Calculated properties

At the HSE06-D3(BJ)//r2SCAN+rVV10 with a CCSD(T) cluster correction level, the reaction Cl(g) + H* → HCl(g) (abstraction by a radical) at a surface Sn atom next to Ge on H-covered Ge(001)-2×1 (2.56 nm² cell) (remark: r2SCAN+rVV10 missed its lab check on barriers; no saddle was found) shows an overall energy barrier including desorption (largest rise from any state to a later one) of 0.18 eV.
At the HSE06 ΔSCF level, a Zr atom (bonded to 7 O at 1.97 to 2.55 Å; 2.8 Å from the defect's centre; 2.9 Å into the amorphous ZrO2 from the interface) at interstitial H (charge +1; 4.6 Å into the amorphous ZrO2 from the interface) in a stack of amorphous SiO2 capped with amorphous ZrO2 (remark: atoms' shifts narrowly missed their lab check; one small model of the interface) shows an EB(Zr 3d, with defect) − EB(Zr 3d, same atom without defect) of 0.46 eV.
According to r2SCAN+rVV10, an O vacancy near the HfO2/SiO2/Si0.5Ge0.5(001) interface (Si0.5Ge0.5 strained to Si) (0.7 Å into the amorphous SiO2 from interface 1, the upper (001) face of Si0.5Ge0.5 against SiO2, total charge 0, reaction: Si-Si + H2O → Si-OH + H-Si) (remark: one path at one site in one model; not checked against measurements) has an EIS − E(site⁰) − E(H2O, gas) of -0.38 eV, an apparent reaction barrier measured from the isolated neutral site and gaseous H2O of 0.43 eV and an energy change from the isolated neutral site and gaseous H2O to the final state of -1.67 eV.
According to PBE0-D3(BJ)//ωB97X-D3(BJ), the gas-phase dissociative ionization e⁻ + Hf(OMe)4(OMe2) → Hf(OMe)3(OMe2) + OCH3⁺ (rearranged) + 2 e⁻ (remark: not checked against measurements) has a thermodynamic energy threshold E_thr at 0 K of 12.25 eV.